Computed values

Mo2La2O7 [Pnnm, no. 58] by r2SCAN+U → energy separation to the next valence band of the same spin 0.00 eV
MnBa2B6O12 [R-3, no. 148] by r2SCAN+U → shear modulus μ 29.7 GPa, modulus of elasticity in tension 77.4 GPa, Poisson coefficient 0.30, density 3.94 g/cm3, B 58.8 GPa, universal anisotropy index A^U 4.0
CrF3 [R-3c, no. 167] by HSE06 hybrid DFT → largest sphere-integrated Cr moment magnitude 2.43 Bohr magnetons; vs experimental value: ordered moment 3 μB (rhombohedral VF3 type, for Cr, neutron diffraction)
Pd3Sr3Si [C2/m, no. 12] by r2SCAN meta-GGA → occupation n_4d per Pd atom 9.6, palladium 4d band centre (filled states only, Fermi level at zero) -2.98 eV, occupation n_3p per Si atom 3.3, silicon 3p band centre (filled states only, Fermi level at zero) -2.91 eV